DFT results

Si–O bond cleavage in Si(OSiH3)3-OH (SiO2 cluster model) by HF2⁻ and NH4⁺ in aqueous solution, 3 further explicit waters, etchant at 1 mol/L, its parts already together, associative path; PBE0-D3(BJ)/SMD//B3LYP-D4 (remark: this method missed its lab check); Gibbs energy of the product complex relative to the separated reactants (25 °C) 11.5 kJ/mol
Si-N bond scission by aqueous H3PO4 in Si(NHSiH3)2(NH2)-NHSiH3 (a model cluster for Si3N4), 3 further explicit waters, etchant at 1 mol/L, associative path; r²SCAN-D4/SMD//B3LYP-D4 (remark: this method missed its lab check); Gibbs energy of the product complex relative to the separated reactants (25 °C) -63.4 kJ/mol
Ga–Sb bond cleavage in GaCl2(H2O)-SbH2 (a cluster model of GaSb) by HF in aqueous solution, 3 further explicit waters, etchant at 1 mol/L, a path on which the metal first binds the new group; r²SCAN-D4/SMD//B3LYP-D4 (remark: this method missed its lab check; includes the metal's uptake of water; the metal may hold too few waters); Gibbs energy of the product complex relative to the separated reactants (25 °C) -8.3 kJ/mol
OH⁻ attack in aqueous solution that breaks the Si–Si bond of SiH(OH)-Si on a (100)-type edge of a ten-atom silicon cage passivated with hydrogen, 3 further explicit waters, etchant at 1 mol/L, associative path; r²SCAN-D4/SMD//B3LYP-D4 (remark: this method missed its lab check); Gibbs energy of the product complex relative to the separated reactants (25 °C) -81.7 kJ/mol
aqueous-phase Ge–O bond scission by HF + H3O⁺ in the GeO2 model cluster GeF3-OGe(OH)3, 3 further explicit waters, etchant at 1 mol/L, its parts already together, associative path; ωB97M-V/C-PCM//B3LYP-D4 (remark: this method missed its lab check); Gibbs energy of the product complex relative to the separated reactants (25 °C) -7.1 kJ/mol
aqueous-phase Si–O bond-breaking reaction between H3PO4 and Si(OH)3-OH, 3 further explicit waters, etchant at 1 mol/L, associative path; DLPNO-CCSD(T)/CBS//B3LYP-D4 plus ωB97M-V/SMD solvation (remark: this method missed its lab check); Gibbs energy of the product complex relative to the separated reactants (25 °C) 17.6 kJ/mol
Si-N bond-breaking reaction in wet etching of silicon nitride (modeled as a Si(OH)3-N(SiH3)2 cluster) by aqueous HF2⁻ with NH4⁺, 3 further explicit waters, etchant at 1 mol/L, its parts already together, associative path; r²SCAN-D4/SMD//B3LYP-D4 (remark: this method missed its lab check); Gibbs energy of the product complex relative to the separated reactants (25 °C) -30.1 kJ/mol
aqueous cleavage of the Si-H bond of Si(BH3⁻)(SiH3)(OH)-H (a cluster model of silicon with boron) by OH⁻, 3 further explicit waters, etchant at 1 mol/L, associative path; DLPNO-CCSD(T)/CBS//B3LYP-D4 plus ωB97M-V/SMD solvation (remark: this method missed its lab check; continuum solvation is poor at so high a charge); Gibbs energy of the product complex relative to the separated reactants (25 °C) -60.7 kJ/mol
Si–O bond cleavage in Si(OSiH3)F2-OSiH3 (a cluster model of SiO2) by HCl in aqueous solution, 3 further explicit waters, etchant at 1 mol/L, its parts already together, associative path; r²SCAN-D4/SMD//B3LYP-D4 (remark: this method missed its lab check); Gibbs energy of the product complex relative to the separated reactants (25 °C) 67.8 kJ/mol
Ge-Si bond breaking by F⁻(aq) in SiGe modeled as a GeH(OH)2-SiH3 cluster, 3 further explicit waters, etchant at 1 mol/L, associative path; r²SCAN-D4/SMD//B3LYP-D4 (remark: this method missed its lab check); Gibbs energy of the product complex relative to the separated reactants (25 °C) -2.5 kJ/mol
aqueous cleavage of the Si-H bond of Si(SiH3)(NH2)(OH)-H (a cluster model of silicon with nitrogen) by HF2⁻, 3 further explicit waters, etchant at 1 mol/L, associative path; ωB97M-V/C-PCM//B3LYP-D4 (remark: this method missed its lab check); Gibbs energy of the product complex relative to the separated reactants (25 °C) -98.9 kJ/mol
Si-N bond-breaking reaction in wet etching of silicon nitride (modeled as a Si(NH2)3-NH2 cluster) by aqueous HF2⁻ with NH4⁺, 3 further explicit waters, etchant at 1 mol/L, its parts already together, associative path; PBE0-D3(BJ)/SMD//B3LYP-D4 (remark: this method missed its lab check); Gibbs energy of the product complex relative to the separated reactants (25 °C) -83.9 kJ/mol